According to HSE06, the complex formed by a missing O atom and a missing O atom in monoclinic ZrO2 (charge +1, spin 1/2, on the O site with 4 Zr at a mean 2.21 Å and the O site with 3 Zr at a mean 2.09 Å, about C1 symmetry, nucleus: Zr with 6 O at 2.05 to 2.18 Å, 4.14 Å from the atom with the most spin) has a spin-up minus spin-down electron count in the atom's Voronoi cell of 0.178 electrons, a s contribution to the site's PAW-sphere spin magnetisation of 0.013 electrons, a l = 1 component of the spin population in the atom's PAW sphere of 0.005 electrons, a Nd↑ − Nd↓ in the atom's PAW sphere of 0.053 electrons and a f component of the site's PAW-sphere spin magnetisation of 0.001 electrons.
According to r²SCAN+rVV10, a full inhibitor layer of bis(dimethylamino)dimethylsilane (bound by SiMe2(NMe2)2 + H* → SiC4H12N* + C2H7N) on amorphous Ta2O5 with 4.7 OH per nm² (1.27 nm² cell, 3.1 molecules per nm²) (remark: one patch of a glass that a learned potential made; the slab has a lower form) has a maximum opening diameter after the weakest-bound molecule is lost of 3.5 angstrom, a van der Waals surface coverage of 0.97, a widest opening diameter of 0.6 angstrom and an average elevation of the molecules' outermost atoms above the surface of 4.3 angstrom.
At the r²SCAN+rVV10 level, adsorbed W(CO)6 on amorphous InGaZnO4 at an OH coverage of 6.9 groups per nm² (molecularly adsorbed at 0.86 per nm²) (remark: one small patch, and a learned potential made the glass; the surface is metastable, as it has a lower form) shows a shortest H···O hydrogen-bond distance (surface O-H donor) of 2.20 angstrom and a largest W-C bond length change upon adsorption of 0.020 angstrom.
According to RPBE//rev-vdW-DF2, the bond-breaking step RuO4* → RuO3* + oxygen adatom on ruthenium (0001) with a preadsorbed NH density of 7.9 nm⁻² (surface cell area 1.02 nm²) (remark: the layer rearranges into a higher form than its reference, and a lower one may exist; an adsorbed state may be short-lived; the top lies below the separated reactants or products) has a transition-state energy relative to the adsorbed reactant of -0.31 eV.
According to HSE06 ΔSCF, an O atom (bonded to 1 Al at 1.76 Å and 1 In at 2.14 Å with an angle of 103°; 0.2 Å into the amorphous Al2O3 from the interface) in a stack of Al2O3 on In-terminated InP(001) (remark: atoms' shifts narrowly missed their lab check; one small model of the interface) has an EB − ⟨EB⟩ for O 1s (average taken inside the amorphous Al2O3) of -1.35 eV.
At the scalar-relativistic MP2 level, a pair of neutral Co and Y atoms in vacuum (lowest electronic state found, head-on collision, vs. center-of-mass energy) (remark: not checked against measurements) shows a distance of closest approach at 100 eV of 0.991 angstrom, a distance of closest approach at 300 eV of 0.795 angstrom, a distance of closest approach at 1000 eV of 0.592 angstrom and a distance of closest approach at 3000 eV of 0.4112 angstrom.
According to rev-vdW-DF2//r²SCAN+rVV10, Mo(NMe2)4 adsorbed on bare Cu2O(111) (molecularly adsorbed at 0.81 per nm²) (remark: not checked against measurements; partly dissociated, with a bond stretched by over 18%) has an adsorption energy (negative if bound) of -2.56 eV.
According to rev-vdW-DF2, Mo(CH2CHCHCH2)3(g) + 12 HCOOH(g) → Mo(s) + 24 CO(g) + 21 H2(g) (remark: this method missed its lab check, putting depositions too far uphill) has a reaction energy (electronic) of 28.51 eV, a ΔG at 200 °C with each gas at 1 bar of 1.95 eV, a ΔG at 300 °C with each gas at 1 bar of -2.47 eV and a ΔG at 400 °C with each gas at 1 bar of -6.93 eV.
At the PBE0-D3(BJ) level, the gas-phase reaction LaCl2(OMe) → LaCl2 + OMe (remark: not checked against measurements) shows a BDE_298 of 468.3 kJ/mol and a reaction entropy ΔSr (298 K, 1 bar) of 142 J/(mol K).
At the r²SCAN+rVV10 level, the reaction O-[C3H9Si]* + Ru(EtCp)2 → O-Ru(EtCp)* + [C3H9Si]EtCp (Ru(EtCp)2 = bis(ethylcyclopentadienyl)ruthenium) at a full inhibitor layer of hexamethyldisilazane (bound by SiMe3(NHSiMe3) + H* → SiC3H9* + SiC3H11N; 2.8 per nm²), less one molecule per cell, on amorphous SiO2 with 4.1 OH per nm² (1.45 nm² cell) (remark: not checked against measurements; one patch of a glass that a learned potential made; the separated products may be too high; the slab has a lower form) shows a reaction energy between isolated reactants and isolated products of 3.53 eV.
According to rev-vdW-DF2, As_Rh in Rh(111) (site depth 2.2 Å) (remark: this method missed its lab check on pure metals) has a substitutional incorporation energy (As source: gaseous AsH3 minus 3/2 H2, Rh sink: crystalline Rh) of -0.97 eV and a solute segregation energy (zero at the corresponding site 4.3 Å deep, negative where this site is more stable) of -0.19 eV.
At the HSE06 level, F on S's site in free-standing monolayer 1T-HfS2 (remark: such sites, shapes and spins missed their lab check) shows a spin magnetic moment per supercell, charge state +1 of 0.0 Bohr magnetons, a d_min(F–Hf) in charge state +1 of 2.34 angstrom and a F Bader charge, charge state +1 of -0.84 e.
According to r²SCAN, an O atom (bonded to 2 In, 1 Ga and 1 Zn; 3.26 Å from the defect) at an O vacancy holding two H (charge +2; as one H on metal and a hydroxyl; the missing O was bonded to 1 In, 1 Ga and 1 Zn; nearest metals Ga at 1.8 Å, Zn at 2.1 Å, In at 2.1 Å, Ga at 3.0 Å and Zn at 3.6 Å) in amorphous In-Ga-Zn oxide (In:Ga:Zn = 2:1:1) (remark: such values missed their lab check; a learned potential made the glass; includes a lasting rearrangement of the glass) has a ¹⁷O QCC (C_Q) of 3.25 MHz and a ηQ of 0.65.
At the rev-vdW-DF2 level, Ir(acac)2 adsorbed on Si-terminated IrSi(011) (axes b < a < c) (acac: acetylacetonate) shows a smallest bond length between Ir of the adsorbate and Si of the surface of 2.25 angstrom, a shortest Ir_ads–Ir_surf distance of 2.65 angstrom, a smallest bond length between O of the adsorbate and Si of the surface of 1.71 angstrom, a maximum C-C bond length within the adsorbate of 1.50 angstrom, a longest C–O bond in the adsorbed species of 1.33 angstrom and a longest Ir–O bond in the adsorbed species of 2.11 angstrom.
According to r²SCAN with spin–orbit coupling + Boltzmann transport with a constant mean free path, Ta5Sb4 (I4/m) (crystal structure from r2SCAN) (remark: not checked against measurements) has a transverse orbital magnetoresistance Δρ/ρ at Bλ = 100 T nm (averaged over three axes) of 2.8 %, a transverse orbital magnetoresistance Δρ/ρ at Bλ = 1000 T nm (averaged over three axes) of 79 %, a longitudinal orbital magnetoresistance Δρ/ρ at Bℓ = 100 T nm, averaged over three axes of 2.0 % and a longitudinal orbital magnetoresistance Δρ/ρ at Bℓ = 1000 T nm, averaged over three axes of 53 %.
According to PBEsol, orthorhombic HfO2 (Pbcn, nonpolar) with cation substitution levels of 3.12% Gd and 3.12% Sc and a compensating O-site vacancy fraction of 1.56% (0 GPa, Hf30GdScO63 quasirandom supercell, single configuration) (remark: not checked against measurements) has an E − E_Pca2_1 of 79.6 meV per formula unit.
According to DD-PBE0, V_O in amorphous In-Zn-O (In:Zn = 5:1 at. ratio) (independent structural model 7 with 174 atoms) (remark: a learned potential made the glass; not checked against measurements; the highest saddle's energy is only estimated; corrected for the glass's own relaxation) has a long-range Em from the lowest-energy site in the +2 charge state of 0.85 eV.
At the HSE06 ΔSCF level, an O atom (bonded to 2 Si at 1.61 to 1.62 Å with an angle of 139°; 5.7 Å into the amorphous SiO2 from the interface) in a stack of SiO2 on (001) silicon (remark: atoms' shifts narrowly missed their lab check; one small model of the interface) shows an EB − ⟨EB⟩ for O 1s (average taken inside the amorphous SiO2) of -0.03 eV.
According to r²SCAN with a full core hole, an O atom (neighbours Ga at 1.83 Å (which has 4 O), Zn at 1.91 Å (4 O), Zn at 1.94 Å (4 O), Zn at 2.50 Å (5 O)) in amorphous In-Ga-Zn oxide (In:Ga:Zn = 1:1:2) (defect-free, quenched sample 1, rearranged to a lower form, 1 eV broadening, energy scale calibrated to ZnO's measured peak) (remark: not checked against measurements; a learned potential made the glass) has an O K-edge XAS peak cross-section (1st of 4 peaks) of 1.07 Mb, a cross section at the 2nd of 4 maxima in the O K-edge NEXAFS of 1.05 Mb, an O K-edge NEXAFS cross section at the 3rd of 4 maxima of 0.39 Mb and a cross section at the 4th of 4 maxima in the O K-edge XANES of 0.38 Mb.
According to PBEsol, randomly distributed substitutional C on Si sites in NiSi (Pnma) (Si-site fraction 6%, overall site fraction 3.1/100) has a typical nearest-neighbour C–C separation of 4.64 angstrom, a typical distance d(C–Si) to the closest Si atom of 2.78 angstrom, a typical distance d(C–Ni) to the closest Ni atom of 1.94 angstrom, a typical nearest-neighbour Si–Si separation of 2.62 angstrom, a typical distance d(Si–Ni) to the closest Ni atom of 2.27 angstrom and a typical nearest-neighbour Ni–Ni separation of 2.62 angstrom.
According to PBEsol on HSE06 geometries, Si on Al's site next to a vacancy of Al in alpha-Al2O3 (R-3c) (charge -1, spin 1/2, about C1 symmetry, nucleus: Al with 6 O at 1.86 to 1.94 Å, 1.89 Å from the atom with the most spin) (remark: the isotropic part lacks core polarization) has an a_iso(²⁷Al) of -15.3 MHz and a ²⁷Al dipolar hyperfine coupling b (A∥ = a_iso + 2b) of 0.74 MHz.
At the r²SCAN on r²SCAN+rVV10 geometries level, reacted Hf(OMe)4 (turned into C4H12Cl2HfO4 (with Cl2 from the slab, on Si)) on Cl-covered Si(100)-p(2×1) with all dimers doubly occupied (one Cl per dimer Si) (adsorbate coverage of 0.85 per nm²) (remark: other products may be lower) shows a vacuum-level shift upon adsorption (vs. the adsorbate-free surface) of -0.55 eV.
At the rev-vdW-DF2//r²SCAN+rVV10 level, monoclinic HfO2 with 0.8 S-for-O substitutions per nm² on its originally clean (-111) facet (1.31 nm² surface cell) shows a modification-induced vacuum level shift, measured against the potential deep inside the slab of 0.23 eV.
At the rev-vdW-DF2 level, dissociation of adsorbed Al(CH3)Cl into adsorbed Al(CH3) and an adsorbed Cl atom on Al-terminated γ-TiAl(110) shows an Al-Cl bond length in the transition state (breaking bond) of 3.44 angstrom, a magnitude of the TS imaginary frequency with the slab atoms held fixed of 45 cm⁻¹, a net QTAIM charge on the adsorbate in the transition state of -0.89 e and a zero-point energy correction to the forward activation energy of -0.01 eV.
At the rev-vdW-DF2 level, OH/Co(0001), clean surface (molecularly adsorbed at 1.19 per nm²) shows a shortest O_ads–Co_surf bond distance of 1.99 angstrom.
At the PBEsol on rescaled r²SCAN geometries level, TiSi2 (Fddd) (with a the shortest axis and c the longest) (remark: not checked against measurements) shows a ballistic conductance per cross-sectional area of the bulk crystal for [1-10] transport at 300 K of 0.624 ×10¹⁵ S/m².
According to RPBE//rev-vdW-DF2, hexagonal TaSi2 has a harmonic formation enthalpy at 298 K of -0.452 eV/atom.
At the r²SCAN+rVV10 level, a shorted thin-film capacitor of wurtzite-structured Al0.67Sc0.33N(0001) with Nb-terminated NbN(111) as top and bottom electrodes (8-cation-plane alloy slab with ordered zigzag chains of the minor cation, NbN in the NaCl structure epitaxially strained to the slab, atomically abrupt contacts, no domain walls) (remark: not checked against measurements; the electrode is strained by up to 5.0%) shows an out-of-plane zero-field polarization of the structure at the film center, relative to the layered hexagonal phase of 102.0 μC/cm², an electric flux density D at mid-thickness of the film of 100.2 μC/cm² and a perpendicular strain ε⊥ at the centre of the film, measured from bulk with the same in-plane lattice of -0.5 %.
According to LAK on r²SCAN geometries, an O atom (bonded to 1 In and 3 Zn at 1.97 to 2.14 Å) in amorphous phase of In-Ga-Zn-O with 3:1:2 cation stoichiometry (defect-free, melt-quenched sample 7) (remark: such values missed their lab check; a learned potential made the glass; the sign means little, as η is near 1) has a ¹⁷O QCC (C_Q) of 2.00 MHz.
At the rev-vdW-DF2 on r²SCAN+rVV10 geometries level, one Cl2 molecule in borophosphosilicate glass with three B and two P to 14 Si (modelled as Si28B6P4O75) (remark: not checked against measurements; the glass is a bond-switching model) shows a solution energy at the most stable site (relative to the free gas, negative if bound, median of 5 cells) of -0.39 eV.
According to HSE06-D3(BJ)//r²SCAN+rVV10, the etch step (*N)SiF3 + HF(g) → *NH + SiF4(g) (HF breaking the last Si-N back bond; once the site has reacted with 2 HF) on amorphous Si3N4 with 4.3 F and 4.3 NH per nm² (at the Si that starts bonded to F at 1.57, F at 1.58, F at 1.58 and N at 1.67 Å, whose 1.67 Å bond breaks, 1.16 nm² cell) (remark: r2SCAN+rVV10 missed its lab check on barriers; its edge-sharing tetrahedra may be unusually reactive; one patch of a glass that a learned potential made; one site of one small amorphous model; the surface is metastable, as it has a lower form) has an activation barrier relative to the adsorbed reactants of 1.00 eV, a transition state energy ETS referenced to the free reactants of 0.73 eV and an activation energy of the reverse reaction starting from the adsorbed products of 1.37 eV.
At the HSE06 (relaxed in HSE06) level, H_i defect in amorphous In-Ga-Zn oxide, cation ratio In:Ga:Zn = 4:2:3 (site mean) (remark: a learned potential made the glass; not checked against measurements; only 10 of 24 sites gave a value; a larger cell would probably lower r2SCAN's barrier at most sites) shows a lowest single-hop barrier from metal-bound H to hydroxyl, charge state -1 of 1.17 eV.